Calculated properties

compound & symmetry & system & theory & remark & result & measured \\
\hline
(11$\bar{2}$0)-oriented Al$_3$In$_2$P$_4$As surface & R3m, rhombohedral & 8.0 Å slab & DFT-LDA & doubtful: it includes the strain energy of another functional's geometry & γ$_{surf}$ 0.91 J/m2 & - \\
(110)-oriented B2 nickel monoaluminide surface & - & 12.1 Å slab & PET-OMat-S (machine-learned potential) & - & γ$_{surf}$ 1.57 J/m2 & - \\
(100)-oriented AlInGaN$_3$ surface & C2/m, monoclinic & 7.5 Å slab & DFT-LDA & - & electron affinity χ 6.60 eV & - \\
argutite (germanium dioxide) & - & boron dopant on a germanium site, 1 out of 8 & DFT (PBEsol) & doubtful: the moment doesn't fit the electron count, so bands are partly filled on this k-mesh & total magnetic moment per cell 0.648 μ_B; maximum local spin moment 0.140 μ_B & - \\
Cd$_2$SSe & P3m1, trigonal & neutral cadmium vacancy (next to 1 S and 3 Se), 36-atom cell, chemical potentials of the pure elements & DFT (r2SCAN) & - & defect formation energy 3.92 eV & - \\
(001)-oriented BaCsI$_3$ surface & Pnma, orthorhombic & 10.1 Å slab & PBEsol+D3(BJ) & - & electron affinity χ 1.86 eV & - \\
La$_3$Si$_2$ & P4/mbm, tetragonal & indium dopant on a silicon site, 1 out of 12 & DFT (r2SCAN) & - & density of electronic states g(E) within roughly 0.4 eV on either side of the Fermi level 0.900 states/eV per atom & - \\
MoWSi$_4$ & - & slab cut parallel to the (100) plane, ~8 Å thick ({001} of the parent tetragonal lattice) & WC & - & density of electronic states g(E) within roughly 0.2 eV on either side of the Fermi level 0.555 states/eV per atom & - \\
WSSe & P$\bar{3}$m1, trigonal & neutral sulfur vacancy, biaxial ε$_∥$ = +1.5%, (0001) plane in the ordered lattice's basis, cell size 24 atoms & GFN1-xTB (tight binding) & - & calculated energy of the lowest unoccupied state relative to the highest occupied state 0.159 eV & - \\
PtGe2 & Pnnm & (010) surface, 15.7 Å film & DFT (PBEsol) & - & calculated VBM–CBM gap 0.00 eV & bulk PtGe2 (Pnnm): band gap 0 eV (metallic, no gap) \\
ZnHg8S3Te6 & P31m & - & rSCAN & doubtful: it includes the strain energy of another functional's geometry & E$_{mix}$ (ref. Hg$_3$STe$_2$ and Zn$_3$STe$_2$, both P3m1) 8.015 meV/atom & - \\
(010)-oriented FeB-type NiY surface & - & 6.2 Å slab & DFT (PBE) & - & γ$_{surf}$ 1.26 J/m2 & - \\